Computed values

At the GGA-PBE level, a sheet of In4AlGaS6 (remark: doubtful: it includes the strain energy of another functional's geometry) shows an enthalpy of formation of -0.61 eV per atom. At the LDA level, ordered Ta₀.₅Nb₀.₅Cl₄ (space group P422) (remark: doubtful: it includes the strain energy of another functional's geometry) shows an enthalpy of formation of -1.49 eV per atom. According to GGA-PBE, ordered LiTa₀.₅Nb₀.₅O₃ (space group R-3) has an enthalpy of formation of -2.69 eV per atom. At the PBE+D3(BJ) level, ReNbS₃Te (space group P3m1) shows an enthalpy of formation of -0.67 eV per atom. At the PBE+D3(BJ) level, YVSe2Te2 (space group P-6m2) (remark: not the ground state) shows an enthalpy of formation of -0.71 eV per atom. According to GGA-PBEsol, PdPt3S3Te (space group Pm) has an enthalpy of formation of -0.33 eV per atom. According to r²SCAN, Ru₂PbBaO₆ (space group I-42m) (remark: doubtful: it includes the strain energy of another functional's geometry) has an enthalpy of formation of -1.59 eV per atom. At the WC level, NaScRu2O6 (space group I-42m) shows an enthalpy of formation of -1.74 eV per atom. At the LDA level, MoSi₂C₃ (space group Imm2) (remark: doubtful: it includes the strain energy of another functional's geometry) shows an enthalpy of formation of 0.27 eV per atom. According to SevenNet-0 (machine-learned potential), SnRuSr₂O₆ (space group P4/mcc) has an enthalpy of formation of -1.99 eV per atom. At the GGA-PBE level, MnCdS₂ (space group P3m1) (remark: not the ground state) shows an enthalpy of formation of -0.58 eV per atom. At the GGA-PBE level, AgLiF₂ (space group R-3m) (remark: doubtful: it includes the strain energy of another functional's geometry) shows an enthalpy of formation of -1.89 eV per atom. At the GGA-PBEsol level, TiTaC2 (space group R-3m) shows an enthalpy of formation of -0.85 eV per atom. According to r²SCAN, ordered Ta₀.₅Nb₁.₅SiC₃ (space group P3m1) has an enthalpy of formation of -0.09 eV per atom. At the PET-OMAD-S (machine-learned potential) level, Ti₃P₂Se₃ (space group P-62m) shows an enthalpy of formation of -0.77 eV per atom. At the vdW-DF-C09 level, Sn₄Ag₂NiPd (space group P-3m1) shows an enthalpy of formation of -0.14 eV per atom.